Calculated properties

The reaction [C8H11O2Si]* + Mo(CO)6 → [C8H11O2Si]Mo(CO)5* + CO at a full inhibitor layer of trimethoxy(phenyl)silane (bound by SiPh(OMe)3 + H* → SiC8H11O2* + CH4O; 2.1 per nm²), less one molecule per cell, on amorphous SiO₂ with 4.1 OH/nm² (1.45 nm² cell, gas at 10 Pa) was studied in transition-state theory on ωB97M-V//r²SCAN+rVV10 (remark: not checked against measurements; one patch of a glass that a learned potential made; the reference layer relaxed to a lower form; the slab has a lower form; with estimated vibrations), where its log10(net TOF / s⁻¹) at 150 °C, without competing reactions equals -10.7, its log10(net TOF / s⁻¹) at 250 °C, without competing reactions equals -8.7 and its log10(net TOF / s⁻¹) at 350 °C, without competing reactions equals -7.3.